Simulation summary

| Crystal | Symmetry | Method | Average volume per atom [Å^3/atom] |
|---|---|---|---|
| KInS | Cmcm | r2SCAN+rVV10 | 29.0 |
| Rh4As4TeSe3 | R3 | DFT (PBEsol) | 17.9 |